Calculated properties

Task: estimate the r2SCAN on HSE06 geometries result for Ir on Al's site in α-Al2O3 [R-3c] (charge +1, spin 1/2, about C3 symmetry, nucleus: Al with 6 O at 1.81 to 2.07 Å, 2.72 Å from the atom with the most spin) (remark: the isotropic part lacks core polarization).
Answer: ²⁷Al isotropic hyperfine coupling constant 5.66 MHz and ²⁷Al anisotropic hyperfine constant b (A∥ = a + 2b) 1.11 MHz

Task: estimate the HSE06 result for Tc on Al's site in wurtzite AlN [P63mc] (charge +2, spin 1, about C3v symmetry, nucleus: Al with 4 N at 1.87 to 1.96 Å, 3.19 Å from the atom with the most spin, mean of 3 alike) (remark: the isotropic part lacks core polarization).
Answer: ²⁷Al isotropic hyperfine coupling constant 5.90 MHz and ²⁷Al anisotropic hyperfine constant b (A∥ = a + 2b) 1.33 MHz